Simulation summary

rev-vdW-DF2 run on (101)-oriented alpha-cristobalite SiO₂ with 4.9 Q3 Si-OH surface sites per nm², band of the C-C stretch of CH3 bonded to C (mixed with the rock of CH3 bonded to C; the 2nd highest in wavenumber of 3 such; one mode per cell) at the reacting site after the step O-H* + Mo(NtBu)2(NMe2)2 → O-Mo(NtBu)2(NMe2)* + HNMe2, 1.6 nm² cell (remark: such values missed their lab check in r2SCAN+rVV10; the product may have lower forms) finished: wave number (harmonic) = 897 1/cm